DFT-r2SCAN run on Cu₂Hg₂In₂S₃Te₃ (No. 1) finished: highest phonon frequency at q = 0 for the cell used in the calculation = 285.2 cm^-1, E_mix (ref. CuHgInTe₃ and CuHgInS₃, both Cm) = 26.45 meV/atom
r²SCAN+D4 run on rock-salt CaO finished: highest phonon frequency at q = 0 for the cell used in the calculation = 399.9 cm^-1
DFT-PBEsol run on O₆Ta₃W (No. 146) finished: highest phonon frequency at q = 0 for the cell used in the calculation = 609.8 cm^-1
DFT-HSE06 run on MgCdSn2P2As2 (P1) finished: highest phonon frequency at q = 0 for the cell used in the calculation = 354.7 cm^-1, E_mix (ref. MgSnPAs and CdSnPAs, both Cc) = -0.553 meV/atom
B3LYP run on cubic CsGeBr3 (Pm-3m) finished: highest phonon frequency at q = 0 for the cell used in the calculation = 150.9 cm^-1
DFT-HSE06 run on Fe₂Li₃Nb₃OsSn₃ (No. 44) finished: highest phonon frequency at q = 0 for the cell used in the calculation = 481.1 cm^-1, E_mix (ref. LiNbFeSn and LiNbOsSn, both F4̄3m) = 7.460 meV/atom
DFT-HSE06 run on MnTe₄Zn₃ (No. 111), -1.6% biaxial strain in the (110) plane finished: highest phonon frequency at q = 0 for the cell used in the calculation = 212.5 cm^-1, largest atomic spin magnetic moment = 4.582 Bohr magnetons, E_strain = 3.961 meV/atom, mean biaxial stress (tension positive) = -1.334 GPa
DFT-HSE06 run on SrCaLi2HfSe5 (Cm) finished: highest phonon frequency at q = 0 for the cell used in the calculation = 413.5 cm^-1, E_mix (ref. Sr₂Li₂HfSe₅ and Ca₂Li₂HfSe₅, both C2/m) = 0.590 meV/atom
DFT (LDA) run on Cd₃S₄Zn (No. 215) finished: highest phonon frequency at q = 0 for the cell used in the calculation = 308.8 cm^-1
PET-OMAD-S (machine-learned potential) run on Mo₃O₁₂W (No. 6) finished: highest phonon frequency at q = 0 for the cell used in the calculation = 1004 cm^-1
DFT-r2SCAN run on tetragonal O₃SnTi finished: highest phonon frequency at q = 0 for the cell used in the calculation = 858.6 cm^-1
r²SCAN+D3(BJ) run on Cs₃Nb₂O₈Y (No. 164) finished: highest phonon frequency at q = 0 for the cell used in the calculation = 882.6 cm^-1
DFT (LDA) run on F₂H₄K₂MgZn (No. 139) finished: highest phonon frequency at q = 0 for the cell used in the calculation = 1513 cm^-1
MACE-MPA-0 (machine-learned potential) run on HgMg2S3 (Cm) finished: highest phonon frequency at q = 0 for the cell used in the calculation = 334.9 cm^-1
rigid-ion Morse (force field) run on BaSr5Zr6O18 (P-6m2) finished: highest phonon frequency at q = 0 for the cell used in the calculation = 993.5 cm^-1
HISS run on Al₃In₅Ni₄ (No. 215) finished: highest phonon frequency at q = 0 for the cell used in the calculation = 250.1 cm^-1, E_mix (ref. NiIn₂ and NiAl₂, both Fm3̄m) = 57.97 meV/atom
PET-OMat-S (machine-learned potential) run on CuAu-I-type IrMn, +5.4% shear strain between [110] and [001] finished: highest phonon frequency at q = 0 for the cell used in the calculation = 261.9 cm^-1, E_strain = 20.99 meV/atom, shear stress σs = 9.395 GPa
DFT-HSE06 run on KAgO2 (C2/c) finished: highest phonon frequency at q = 0 for the cell used in the calculation = 616.0 cm^-1
PET-OMat-S (machine-learned potential) run on CdCl₆Mg₃Zn₂ (No. 12) finished: highest phonon frequency at q = 0 for the cell used in the calculation = 364.9 cm^-1
DFT-r2SCAN run on Mg₃Si₂Sr (No. 224) finished: highest phonon frequency at q = 0 for the cell used in the calculation = 322.8 cm^-1, E_mix (ref. Mg₂Si and Sr₂Si, both Fm3̄m) = 200.1 meV/atom
HISS run on Ca4MgTe2S3 (Imm2) finished: highest phonon frequency at q = 0 for the cell used in the calculation = 319.8 cm^-1
DFT-PBEsol run on GeO₂ (No. 205) finished: highest phonon frequency at q = 0 for the cell used in the calculation = 684.8 cm^-1
rVV10 run on Hf₄SSe₄Te₃ (No. 156) finished: highest phonon frequency at q = 0 for the cell used in the calculation = 269.1 cm^-1, E_mix (ref. HfSeTe and HfSeS, both P3m1) = 6.057 meV/atom
DFT-r2SCAN run on BrCl₂Li₃ (No. 44) finished: highest phonon frequency at q = 0 for the cell used in the calculation = 381.3 cm^-1